Computed values

RPBE ΔSCF on r2SCAN+rVV10 geometries predicts that a surface Pd atom (bonded to 9 Pd, and to Si and Cl of the adsorbate; 0.2 Å above the adsorbate-free surface's top heavy atom) beside reacted Si2Cl6 (split into Cl3Si (on Pd), 2 × Cl (on Pd) and ClSi (on Pd)) on bare Pd(111) (coverage 0.95 per nm²) (remark: its lab check passed, but had no case like this; other products may be lower) has a BE(Pd 3d5/2) relative to the Fermi edge with single-line experimental calibration of 335.69 eV and a XPS chemical shift of Pd 3d5/2 from the substrate component of 0.60 eV.